rev-vdW-DF2 run on MgInCl3 (Pm-3m), neutral Cl-on-In antisite, 40-atom cell (remark: doubtful: the moment doesn't fit the electron count, so bands are partly filled on this k-mesh) finished: net spin magnetization integrated over the cell = 1.287 Bohr magnetons, highest spin magnetic moment among all atomic sites = 0.541 Bohr magnetons
r2SCAN run on Rb2FeI4 (P21), neutral I vacancy (site 3 of 4), 28-atom cell finished: net spin magnetization integrated over the cell = 15 Bohr magnetons, highest spin magnetic moment among all atomic sites = 3.429 Bohr magnetons
PBEsol run on ZnNaRbS2 (C2/c), Ag(Zn) center, 1 in every 6 substituted finished: net spin magnetization integrated over the cell = 0.999 Bohr magnetons, highest spin magnetic moment among all atomic sites = 0.195 Bohr magnetons
r2SCAN run on YScO4 (Cm), Dy substituting for Y, 1 in 4 finished: net spin magnetization integrated over the cell = 5 Bohr magnetons, highest spin magnetic moment among all atomic sites = 4.849 Bohr magnetons
PBEsol run on InSiTe3, Ga substituting for Si in a sheet, 1 in 6 (remark: doubtful) finished: net spin magnetization integrated over the cell = 0.437 Bohr magnetons, highest spin magnetic moment among all atomic sites = 0.025 Bohr magnetons
r2SCAN run on SnPb5Se3Te3 (Cm), neutral Sn(Te) center (site 1 of 3), supercell size: 36 atoms (remark: doubtful: the moment doesn't fit the electron count, so bands are partly filled on this k-mesh) finished: net spin magnetization integrated over the cell = 0.782 Bohr magnetons, highest spin magnetic moment among all atomic sites = 0.162 Bohr magnetons
r²SCAN+D3(BJ)-ATM run on Sr3SiO5 (tristrontium silicate) (I4/mcm), K(Sr) center (8-fold site), 1 in every 12 substituted (remark: doubtful: the moment doesn't fit the electron count, so bands are partly filled on this k-mesh) finished: net spin magnetization integrated over the cell = 0.766 Bohr magnetons, highest spin magnetic moment among all atomic sites = 0.345 Bohr magnetons
PBEsol run on Mg2BiAsO6 (Cmcm), Cl substituting for O (4-fold site), 1 in 24 (remark: doubtful) finished: net spin magnetization integrated over the cell = 0.481 Bohr magnetons, highest spin magnetic moment among all atomic sites = 0.023 Bohr magnetons
N12 run on Al3CoRhIr (Pmm2), neutral V(Co) center (site 1 of 2), supercell size: 48 atoms (remark: doubtful) finished: net spin magnetization integrated over the cell = 0.002 Bohr magnetons
r2SCAN run on Cu2ZnSnS4 (I-42m), W substituting for Sn, 1 in 5 finished: net spin magnetization integrated over the cell = 2 Bohr magnetons, highest spin magnetic moment among all atomic sites = 1.111 Bohr magnetons
HSE06 run on BiSeO (I4/mmm), N(O) center, 1 in every 10 substituted (remark: doubtful) finished: net spin magnetization integrated over the cell = 0.000 Bohr magnetons, highest spin magnetic moment among all atomic sites = 0.000 Bohr magnetons
HSE06 run on FeCu3Se4 (P-43m), Ga(Fe) center, 1 in every 4 substituted finished: net spin magnetization integrated over the cell = 7 Bohr magnetons, highest spin magnetic moment among all atomic sites = 3.388 Bohr magnetons